Q: What does LC-ωPBE-D3(BJ)/SMD//B3LYP-D4 give for aqueous Si–N hydrolysis assisted by H3PO4 at the SiF-NH corner site of a Si4(NH)6 cage cluster model of silicon nitride with the remaining corners capped by H (3 further explicit waters, etchant at 1 mol/L, associative path) (remark: this method missed its lab check)?
A: The Gibbs free energy of the product complex relative to the separated reactants at 25 °C is -125.1 kJ/mol.

Task: estimate the r2SCAN-D4/SMD//B3LYP-D4 with no outer waters result for the aqueous conversion of [Cr(H2O)6]²⁺ (octahedral, quintet) to [Cr(H2O)5]²⁺ (square pyramidal, quintet) (balanced by liquid water) (remark: not checked against measurements).
Answer: standard Gibbs free energy change at 25 °C 0.4 kJ/mol

Q: What does r2SCAN+rVV10 give for one N atom on free-standing pristine graphene (remark: r2SCAN+rVV10 missed the one such barrier measured; bonds of the sheet break open)?
A: The E(TS) − E(sheet) − E(free atom) for passage through the sheet is 4.01 eV and the energy relative to ½ N2 (at the transition state for passing through) is 8.79 eV.

Q: What does transition-state theory on optB88-vdW//r2SCAN+rVV10 give for HfCl4 adsorbed on a full inhibitor layer of (dimethylamino)trimethylsilane (bound by SiMe3(NMe2) → SiC5H14N* + ½ H2; 1.8 per nm²) on clean platinum (111) surface (1.67 nm² cell) (remark: not checked against measurements; it binds more strongly between the inhibitors; rates may be too high at low temperature; with estimated vibrations)?
A: The k_B T² d ln k_des/dT for molecular desorption at 250 °C is 0.48 eV, the decadic logarithm of the molecular desorption rate constant in s⁻¹ at 150 °C is 10.7, the decadic logarithm of the molecular desorption rate constant in s⁻¹ at 250 °C is 11.8 and the decadic logarithm of the molecular desorption rate constant in s⁻¹ at 350 °C is 12.5.

Q: What does scalar-relativistic r2SCAN give for an isolated pair of neutral C and W atoms (lowest electronic state found, classical scattering by the repulsive part of the potential, W striking C at rest, by laboratory energy) (remark: not checked against measurements)?
A: The nuclear stopping cross section at 1631 eV is 483 eV Å², the nuclear stopping cross section at 4892 eV is 887 eV Å², the nuclear stopping cross section at 16306 eV is 1480 eV Å² and the nuclear stopping cross section at 48918 eV is 2080 eV Å².

Q: What does HSE06+rVV10 on r2SCAN+rVV10 geometries give for single Al atom on S-deficient freestanding monolayer 1T-PtS2, with a closest pair of S atoms removed from the top and bottom surfaces (where it lands, in a periodic sheet of 46 atoms)?
A: The energy of the highest occupied state referenced to the atom-side vacuum level is -6.12 eV and the bottom empty electronic level, measured from the vacuum level on the side where the atom sits is -5.55 eV.

Task: estimate the ωB97M-V//ωB97X-D3(BJ) result for the gas-phase ion-pair formation e⁻ + Te(vinyl)2 → Te(vinyl)⁻ + C2H3⁺ + e⁻ (remark: not checked against measurements).
Answer: thermochemical threshold E_th(0 K) 9.13 eV

Task: estimate the r2SCAN with semicore states result for an O atom (bonded to 1 In, 1 Ga and 1 Zn at 1.89 to 2.08 Å) in amorphous In-Ga-Zn oxide (In:Ga:Zn = 4:2:3) (defect-free, quenched sample 1) (remark: such values missed their lab check; a learned potential made the glass).
Answer: ¹⁷O quadrupole coupling constant (C_Q) -2.15 MHz

Task: estimate the PBEsol (partly with r2SCAN force constants) + T-matrix and Boltzmann transport result for a vacancy on Ga's site in wurtzite GaN (charge -3, no free-carrier scattering, 1e20 defects/cm³) (remark: the same calculation in r2SCAN missed its lab check on dopants that give free carriers; the defect's scattering is probably a little low; a lower structure may have been missed; this charge state may not be the stable one).
Answer: lattice thermal conductivity perpendicular to the c axis at 300 K 85.3 W m⁻¹ K⁻¹ and lattice thermal conductivity along the c axis at 300 K 81.9 W m⁻¹ K⁻¹

Q: What does optB88-vdW//rev-vdW-DF2 give for SiI3CH3 adsorbed on Si-terminated HfSi(210) (axes b < c < a) (remark: the same calculation in rev-vdW-DF2 missed its lab check on binding energies; an adsorbate has partly split; some starts fell apart, so it may be short-lived)?
A: The harmonic free energy of adsorption at 10 Pa and 200 °C is -1.10 eV, the harmonic free energy of adsorption at 10 Pa and 300 °C is -0.84 eV and the harmonic free energy of adsorption at 10 Pa and 400 °C is -0.58 eV.

Task: estimate the r2SCAN result for the Σ3 (111) symmetric tilt grain boundary about the [1-10] axis in CsCl-type RuAl, with S substituting for Ru (3.24 solute atoms per nm²).
Answer: shortest S–Ru interatomic distance 2.27 angstrom, shortest S–Al interatomic distance 2.58 angstrom, Bader partial charge on the S solute -1.24 e and normal expansion relative to the clean grain boundary 0.05 angstrom

Task: estimate the r2SCAN result for substitutional boron on the phosphorus site (BP) in zinc blende InP [No. 216] (charge -2).
Answer: distance of the boron atom from its nominal lattice position 0.00 angstrom

Q: What does HISS give for fluorine incorporated in place of oxygen in an amorphous oxide of In, Ga and Zn in the atomic ratio 1:2:1 (at an O site originally bonded to Ga at 1.82 Å, Ga at 1.85 Å, Ga at 2.09 Å, Fermi level at the conduction band minimum, against ½F2 and ½O2) (remark: a learned potential made the glass; not checked against measurements; one site in one model)?
A: The defect formation energy E^f[X^q] for q = +1 is -0.31 eV.

Q: What does a mean-field microkinetic model on optB88-vdW//rev-vdW-DF2 (worse than guessing on published processes) give for thermal ALD of NiSi on Ni/Si-terminated NiSi(111) from NiCl2, then SiH2I2 (doses: 10 Pa for 2 s then 100 Pa for 10 s, with 5 s purges) (remark: this model missed its lab check; growth from the precursor alone may be false; some by-products' volatility is assumed; no growth of NiSi, with solid NiCl2 favoured; that may be false, as this functional puts deposition too far uphill; not yet steady)?
A: The net areal density of Ni atoms added per cycle at 100 °C is 0.039 atoms/nm² and the net areal density of Si atoms added per cycle at 100 °C is 0.00 atoms/nm².

Q: What does optB86b-vdW on r2SCAN geometries give for tungsten diffusion by exchange with a vacancy in HfN [No. 225] (on Hf's site, paired with a vacancy of Hf) (remark: not checked against measurements)?
A: The binding energy of the solute–vacancy pair (positive values mean binding) is 0.18 eV.

Q: What does r2SCAN on r2SCAN+rVV10 geometries give for a surface F atom (bonded to Hf, and to Al of the adsorbate; 0.4 Å below the adsorbate-free surface's top heavy atom) beside reacted AlMe3 (split into CH3Al (on F) and C2H6 (with no bond to the surface)) on fluorinated monoclinic HfO2(-111), with 18.3 F per nm² (coverage 0.76 per nm²) (remark: the surface is metastable, as it has a lower form; other products may be lower)?
A: The atoms-in-molecules (AIM) charge on F in the ground state is -0.84 e.

Task: estimate the BEEF-vdW on rev-vdW-DF2 geometries result for an ordered monolayer of the phosphonic acid C2H7O3P (R-PO(OH)2 → RPO3H* + ½ H2, R = ethyl) on bare Cu(100) (5.26 molecules per nm², 2 per cell) (remark: this kind of calculation missed its lab check; such changes were mostly too negative; a proton has passed between the heads, so the equation gives their average form).
Answer: coating-induced work function change -0.71 eV

Q: What does r2SCAN ΔSCF on r2SCAN+rVV10 geometries give for a surface Si atom (bonded to Si and 4 Ti, and to W of the adsorbate; 0.1 Å below the adsorbate-free surface's top heavy atom; one of 2 alike) beside reacted WF6 (split into F4W (on Si and Ti), F (on Si and Ti) and F (on Ti)) on TiSi2(001) (Strukturbericht C54, clean surface) (coverage 0.64 per nm²) (remark: its lab check passed, but had no case like this; the thin slab distorts; the surface is metastable, as it has a lower form; other products may be lower)?
A: The Fermi-referenced Si 2p3/2 XPS binding energy calibrated to a single measured peak is 98.95 eV, the ΔE_B(Si 2p3/2) relative to the substrate line is -0.03 eV, the ΔBE_initial(Si 2p3/2) vs. substrate peak is -0.02 eV and the final-state (screening) contribution to the Si 2p3/2 binding energy shift from the substrate line is -0.01 eV.

Q: What does r2SCAN-D4//ωB97X-D3(BJ) give for the gas-phase dissociation GeH2(thf) → GeH(thf) + H (thf: tetrahydrofuran) (remark: not checked against measurements)?
A: The bond cleavage energy at 0 K is 2.94 eV.

Q: What does TASK on r2SCAN geometries give for F-43m InP containing 7.3×10²⁰ cm⁻³ of Te_P defects (3.7% of P sites) (periodic array of neutral dopants, at the undoped r2SCAN+rVV10 lattice, no spin-orbit coupling) (remark: the same calculation in HSE06 missed its lab check; the sampled k-points may miss some valleys)?
A: The shift of the absorption edge to higher energy in the dopant-free host with the same number of extra electrons in jellium is 0.815 eV, the optical effective mass of the undoped host with the same number of electrons added in a jellium background is 0.287 m0 and the unscreened plasma frequency of the undoped host with the same number of electrons in a jellium background is 1.87 eV.

Task: estimate the r2SCAN+rVV10 result for layered hexagonal (held flat) GaN with Si on 12.5% of the cation sites and compensating vacancies on 4.17% of the cation sites (stress-free, one quasi-random Ga40Si6N48 cell).
Answer: V per cation 21.59 Å3 and axial ratio 1.446

Q: What does r2SCAN give for substitutional carbon on the silicon site paired with substitutional hafnium on the silicon site (CSi–HfSi) in beta-Si3N4 (charge +1, C1 symmetry)?
A: The average C–N bond length over 3 bonds to the defect C is 1.372 angstrom and the net integrated spin magnetization is 1 μ_B.

Task: estimate the HSE06 on r2SCAN geometries result for a Zn atom (neighbours O at 1.99, 2.01, 2.03 and 2.10 Å; H at 1.86 Å; nearest metal Ga at 2.81 Å; 1.86 Å from the defect) at interstitial H (charge 0; as H on metal; nearest metals Zn at 1.9 Å, Zn at 1.9 Å, In at 2.8 Å, In at 3.0 Å and Ga at 3.2 Å) in amorphous In-Ga-Zn-O (In:Ga:Zn = 2:3:1) (remark: a learned potential made the glass; the isotropic part lacks core polarization; this form is never the stable one in HSE06).
Answer: ⁶⁷Zn isotropic hf coupling -28.8 MHz, principal ⁶⁷Zn HFCC (smallest in magnitude) -16.0 MHz, intermediate-magnitude principal value of the ⁶⁷Zn hyperfine tensor -28.8 MHz and principal value of A(⁶⁷Zn) with the largest magnitude -41.6 MHz

Task: estimate the PBEsol result for vacancy-compensated Pb-doped Pca2₁ Hf0.5Zr0.5O2, Pb on 9.38% of cation sites and vacancies on 4.69% of O sites (stress-free, one quasi-random Zr15Hf14Pb3O61 cell).
Answer: mean static relative permittivity at constant strain 27.2, static dielectric constant along the long a axis at fixed strain 23.7, static dielectric tensor component ε_22 at constant strain 26.4 and static relative permittivity ε_r along the polar c-axis at constant strain 31.6